compound	space group	theory	splitting of the top two valence bands [eV]
Na₂LaPrS₄ (sodium lanthanum praseodymium sulfide)	P2/m	r²SCAN+rVV10	0.00
rhombohedral ScF₃	R-3c	r2SCAN	0.00
TbBe3P3	R-3	r2SCAN	0.00
Pr3BiO6	R-3	r2SCAN	0.37
Ba3TeO4Cl2	Amm2	r2SCAN	0.16
Sr₄SnO₆ (strontium tin oxide)	R-3c	r2SCAN	0.00
As2 Ca3 P1	P-62m	r²SCAN+rVV10	0.00
Ge1 Li2 O6 Rh2	C2/m	r2SCAN	0.16